| crystal | case | functional | remark | result |
|---|---|---|---|---|
| N replacing O, plus added H, near the interface of an amorphous HfO2 layer on amorphous InGaZn4O7 | 0.5 Å into the amorphous InGaZn4O7 from interface 1 | TASK | one site in one model; the glass itself may hold the carrier; the passivant doesn't stay bonded at the defect; a nearby site is lower; a lower state of another sort isn't counted; includes a wider rearrangement of the stack; its depth differs with its charge; the same calculation in HSE06 missed its lab check | transition level above valence band of amorphous InGaZn4O7 (+4/+3) 0.75 eV |
| N-decorated O vacancy near the interface of amorphous Al2O3 on amorphous InGaZn4O7 | 5.2 Å into the amorphous Al2O3 from interface 1 | HSE06 | one site in one model; a metastable level; this method missed its lab check | transition level above valence band of amorphous InGaZn4O7 (+1/0) 2.12 eV; transition level above valence band of amorphous InGaZn4O7 (0/-1) 2.04 eV |